Sr$_2$La$_4$Sn$_3$O$_2$ (I4/mmm, No. 139) / GGA-PBEsol / G$_{Hill}$ 27.62 GPa / Hill Young's modulus E$_H$ 70.83 GPa / elastic stiffness coefficient c$_{11}$ 98.81 GPa / elastic stiffness coefficient c$_{12}$ 44.00 GPa / elastic stiffness coefficient c$_{13}$ 28.99 GPa / elastic stiffness coefficient c$_{33}$ 89.06 GPa
InS (C2/m, No. 12) / rev-vdW-DF2 / G$_{Hill}$ 15.03 GPa / Hill Young's modulus E$_H$ 38.51 GPa / isotropic Poisson ratio (VRH) 0.281
CoAg (P-3m1, No. 164) / EAM (force field) / G$_{Hill}$ 46.63 GPa / Hill Young's modulus E$_H$ 126.1 GPa / elastic stiffness coefficient c$_{11}$ 218.8 GPa / elastic stiffness coefficient c$_{12}$ 125.7 GPa / elastic stiffness coefficient c$_{13}$ 95.45 GPa / elastic stiffness coefficient c$_{33}$ 214.9 GPa
Co$_6$CuAg (Pmm2, No. 25) / EAM (force field) / G$_{Hill}$ 49.99 GPa / Hill Young's modulus E$_H$ 135.4 GPa / ω$_{max}$(Γ) of the simulation cell 290.0 cm-1 / Co$_3$Ag–Co$_3$Cu mixing energy (Pmmn endmembers as reference) 15.45 meV per atom / isotropic Poisson ratio (VRH) 0.355 / polycrystalline longitudinal elastic wave velocity v$_l$ 4.959 km s⁻¹
Ir$_5$Pt (P4/mmm, No. 123) / PET-MAD-S 1.6 (machine-learned potential) / G$_{Hill}$ 161.2 GPa / Hill Young's modulus E$_H$ 403.8 GPa / elastic stiffness coefficient c$_{11}$ 500.3 GPa / elastic stiffness coefficient c$_{12}$ 136.1 GPa / elastic stiffness coefficient c$_{13}$ 180.1 GPa / elastic stiffness coefficient c$_{33}$ 449.1 GPa
Sr$_8$TeSe$_3$H$_8$ (C2/m, No. 12) / PET-OMat-S (machine-learned potential) / G$_{Hill}$ 18.09 GPa / Hill Young's modulus E$_H$ 46.99 GPa / ω$_{max}$(Γ) of the simulation cell 977.4 cm-1 / Sr$_2$TeH$_2$–Sr$_2$SeH$_2$ mixing energy (I4/mmm endmembers as reference) 6.123 meV per atom / isotropic Poisson ratio (VRH) 0.299 / polycrystalline longitudinal elastic wave velocity v$_l$ 3.867 km s⁻¹
La$_2$YNi (Pnma, No. 62) / MACE-MPA-0 (machine-learned potential) / G$_{Hill}$ 17.41 GPa / Hill Young's modulus E$_H$ 44.79 GPa / isotropic Poisson ratio (VRH) 0.286 / polycrystalline longitudinal elastic wave velocity v$_l$ 3.084 km s⁻¹ / speed of sound (shear waves, polycrystal) 1.687 km s⁻¹ / Debye temperature from elastic constants 182.6 K
Zn$_5$HgTe$_6$ (P31m, No. 157) / MACE-MPA-0+D3(BJ) (machine-learned potential) / G$_{Hill}$ 18.49 GPa / Hill Young's modulus E$_H$ 49.48 GPa / ω$_{max}$(Γ) of the simulation cell 187.1 cm-1 / ZnTe–HgTe mixing energy (P63mc endmembers as reference) 2.285 meV per atom / isotropic Poisson ratio (VRH) 0.338 / polycrystalline longitudinal elastic wave velocity v$_l$ 3.537 km s⁻¹
NbMnIrAl (F-43m, No. 216) / PET-OMat-S (machine-learned potential) / G$_{Hill}$ 106.7 GPa / Hill Young's modulus E$_H$ 276.4 GPa / elastic stiffness coefficient c$_{11}$ 372.4 GPa / elastic stiffness coefficient c$_{12}$ 152.2 GPa / elastic stiffness coefficient c$_{44}$ 104.4 GPa / isotropic Poisson ratio (VRH) 0.296
Nb$_2$V$_3$Al (P6$_3$/mmc, No. 194) / PET-MAD-S 1.6 (machine-learned potential) / G$_{Hill}$ 52.56 GPa / Hill Young's modulus E$_H$ 141.0 GPa / elastic stiffness coefficient c$_{11}$ 202.4 GPa / elastic stiffness coefficient c$_{12}$ 127.9 GPa / elastic stiffness coefficient c$_{13}$ 102.4 GPa / elastic stiffness coefficient c$_{33}$ 262.4 GPa
InGa$_2$Al$_3$P$_6$ (C2, No. 5) / PET-OMAD-S (machine-learned potential) / G$_{Hill}$ 39.61 GPa / Hill Young's modulus E$_H$ 101.7 GPa / isotropic Poisson ratio (VRH) 0.283 / Vickers hardness (empirical model) 5.981 GPa / polycrystalline longitudinal elastic wave velocity v$_l$ 6.187 km s⁻¹ / speed of sound (shear waves, polycrystal) 3.402 km s⁻¹
TiV$_3$In$_2$ (Amm2, No. 38) / PET-OMat-S (machine-learned potential) / G$_{Hill}$ 60.04 GPa / Hill Young's modulus E$_H$ 153.4 GPa / ω$_{max}$(Γ) of the simulation cell 259.7 cm-1 / V$_2$In–Ti$_2$In mixing energy (I4/mmm endmembers as reference) 37.24 meV per atom / isotropic Poisson ratio (VRH) 0.277 / polycrystalline longitudinal elastic wave velocity v$_l$ 5.254 km s⁻¹